DFT results

With PBEsol, we obtain for BaAuO2 (space group Cmmm) a compression modulus of 85 GPa.
Calculations on CoPt2Al2 (space group Imm2) with PET-OMat-S (machine-learned potential) yield a compression modulus of 170 GPa.
With MACE-MPA-0 (machine-learned potential), we obtain for LaZrNi2Ge2 (space group P-3m1) a compression modulus of 101 GPa.
Calculations on SrCaAu2Al2 (space group P-3m1) with PET-OMat-S (machine-learned potential) yield a compression modulus of 42 GPa.
With EAM (force field), we obtain for Co5Cu3 (space group R-3m) a compression modulus of 158 GPa.
Calculations on Zr3Pt3Ge2Si (space group P-62m) with MACE-MPA-0 (machine-learned potential) yield a compression modulus of 163 GPa.
Calculations on Fe5Sn (space group P4/mmm) with PBEsol yield a compression modulus of 146 GPa.
Calculations on antifluorite Li2S (space group Fm-3m) with PBEsol+D3 yield a compression modulus of 47 GPa. In experiments on it, the bulk modulus is 52 GPa.
With r2SCAN, we obtain for Hf2CSb (space group P63/mmc) a compression modulus of 153 GPa.
With rVV10, we obtain for Cu2HfTe3 (space group P21/m) a compression modulus of 29 GPa.
With MACE-MPA-0 (machine-learned potential), we obtain for Ta8Si (space group I4/mmm) (remark: doubtful: the cell is unstable against strain in DFT) a compression modulus of 210 GPa.
Calculations on Ca7Sb3O2 (space group I4/mmm) with HSE06 yield a compression modulus of 49 GPa.
Calculations on CaCu2In (space group R-3m) with PBEsol yield a compression modulus of 50 GPa.
With SevenNet-0 (machine-learned potential), we obtain for Ba2CuCl6 (space group I4/mmm) a compression modulus of 33 GPa.
Calculations on K2AgAuTe2 (space group P-6m2) with PBEsol yield a compression modulus of 30 GPa.
With MACE-MPA-0 (machine-learned potential), we obtain for Mg2Mn3S2Te3 (space group R3m) a compression modulus of 39 GPa.
With MACE-MPA-0 (machine-learned potential), we obtain for Fe3GaAl2 (space group P4/mmm) a compression modulus of 128 GPa.
Calculations on UAsTe (space group P4/nmm) with r2SCAN yield a compression modulus of 70 GPa.
Calculations on Pd3Al (space group I4/mmm) with PBEsol yield a compression modulus of 190 GPa.
Calculations on Sc4CoGa3 (space group Pmm2) with PET-OMat-S (machine-learned potential) yield a compression modulus of 78 GPa.
With PBEsol, we obtain for Al4B3As7 (space group Imm2) a compression modulus of 91 GPa.
With optB86b-vdW, we obtain for LiNbFeSn (space group F-43m) a compression modulus of 150 GPa.
With HSE06, we obtain for Ti4PbSiN2 (space group P2/m) a compression modulus of 167 GPa.
With PET-OMat-S (machine-learned potential), we obtain for Ti2Mn2VFeAl2 (space group P-4m2) a compression modulus of 125 GPa.
Calculations on Pt3Cu4 (space group R3m) with PET-OMAD-S (machine-learned potential) yield a compression modulus of 199 GPa.
With PBEsol, we obtain for Ti3Rh6In2Sn (space group Immm) a compression modulus of 202 GPa.
Calculations on ScPt2Ni (space group I4/mmm) with PBEsol yield a compression modulus of 198 GPa.
Calculations on Bi (space group I4/mmm) with PBEsol yield a compression modulus of 59 GPa. Experimentally, Bi (R-3m) has a bulk modulus of 31.5 GPa (298 K, isothermal).
Calculations on CrInF6 (space group R-3) with PBEsol yield a compression modulus of 29 GPa.
With EAM (force field), we obtain for Mo3Ag4Cu (space group P2/m) (remark: doubtful: it relaxed to a cell whose proportions differ from the given one's by over 8%) a compression modulus of 131 GPa.
With PBEsol, we obtain for LiLuNiGe (space group F-43m) a compression modulus of 105 GPa.
Calculations on TiMo5 (space group Cmmm) with EAM (force field) yield a compression modulus of 228 GPa.